DFT results

At the r2SCAN+rVV10 level, Cs3FeS3 (Cmce) shows a shortest Fe–S distance of 2.25 angstrom and a shortest Cs–S distance of 3.40 angstrom.

According to DFT-r2SCAN, EuMgPb2 (P4/mmm) has an average Bader charge of Eu of 1.15 e, an average Bader charge of Mg of 1.14 e and an average Bader charge of Pb of -1.14 e.

At the DFT-r2SCAN level, CaMg₄Pt₂ (P4₂/mnm) shows an avg. Bader vol. (Ca) of 15.1 Å3, an avg. Bader vol. (Mg) of 7.5 Å3 and an avg. Bader vol. (Pt) of 49.4 Å3.

At the DFT-r2SCAN level, Y₄Ga₂O (I4/mmm) shows a B_0 of 77 GPa.

According to DFT-r2SCAN, SrZn2InGa (I4mm) has a B_0 of 54 GPa.

At the DFT-r2SCAN level, CsZn₄(BO₃)(PO₄)₂ (P2₁/m) shows a shortest B–O distance of 1.38 angstrom, a shortest P–O distance of 1.52 angstrom, a shortest Zn–O distance of 1.90 angstrom and a shortest Cs–O distance of 3.11 angstrom.

According to r2SCAN+rVV10, Sr12As5N2 (C2/m) has an average Bader charge of Sr of 1.27 e, an average Bader charge of As of -2.22 e and an average Bader charge of N of -2.04 e.

At the DFT-r2SCAN level, LaMgNiZn₂ (Imm2) shows an absolute value of eQV_zz/h at the magnesium nucleus of 3.94 MHz, a highest ν_NQR(Mg) of 1.18 MHz, an EFG tensor eigenvalue V_zz for Ni of -5.39 ×10²¹ V/m², an EFG asymmetry (Ni) of 0.56, an absolute value of eQV_zz/h at the nickel nucleus of 21.1 MHz and a highest ν_NQR(Ni) of 11.1 MHz.